First-principles data

Compound; Space group; System; Functional; ΔV/V0 [%]
tetragonal ordered InP0.5Sb0.5; No. 115; under 4.5 GPa pressure; r2SCAN meta-GGA; -6.269
tetragonal Ba2AuAg3Ge4; No. 115; under 3 GPa pressure; r2SCAN meta-GGA; -4.013
orthorhombic V6Ni3Pt; No. 38; under 12 GPa pressure; r2SCAN meta-GGA; -4.708
pre-perovskite PbTiO3; I4/m; at 10 GPa; r2SCAN meta-GGA; -11.07
tetragonal Fe5Pt4Ni4; No. 87; under 2 GPa pressure; DFT (PBEsol); -0.921
trigonal Ti2WPt3; No. 156; under 6 GPa pressure; DFT (PBEsol); -2.453
rhombohedral SnS2; No. 166; under 3 GPa pressure; r2SCAN+D3(BJ); -7.492
tetragonal Y2BiO2; No. 139; under 7.5 GPa pressure; r2SCAN meta-GGA; -8.085
rhombohedral Pt2Au3; No. 166; under 2 GPa pressure; r2SCAN meta-GGA; -0.979
Hg4Zn2S3Te3; P3m1; at 1.5 GPa; r2SCAN meta-GGA; -2.723
tetragonal Ni5Co2Sn; No. 139; under 10 GPa pressure; DFT (PBEsol); -4.322
rhombohedral Hf2ZrN2; No. 160; under 5 GPa pressure; r2SCAN meta-GGA; -2.179